Calculations on the ligand transfer F* + SiHCl(CH3)2 → Cl* + SiHF(CH3)2, which hands Cl to a top Si atom (originally bonded to 3 O and 1 F) on amorphous SiO$_{2}$ film surface carrying 4.1 fluorine atoms per nm² (1.45 nm² slab cell) with RPBE//r2SCAN+rVV10 (remark: not checked against measurements; one patch of a glass that a learned potential made) yield an adsorption energy before reaction (negative if bound) of 0.49 eV, a reaction energy (from the separated reactants to the separated products) of 0.19 eV, a reaction energy (from the separated reactants to the adsorbed products, before desorption) of 1.08 eV and a desorption energy of the gaseous product of -0.89 eV.
Calculations on the reaction SiCl4(g) → SiCl3* + Cl* (dissociative adsorption) at the two atoms of the upper terrace's last dimer (bare Si and bare Si) on stepped Si(001)-(2×1) with rebonded SB steps, H-terminated except at the reaction site (in-plane supercell area 4.73 nm²) with rev-vdW-DF2//r2SCAN+rVV10 (remark: not checked against measurements) yield an adsorption energy before reaction (negative if bound) of -0.40 eV and a reaction energy (from the separated reactants to the product) of -2.34 eV.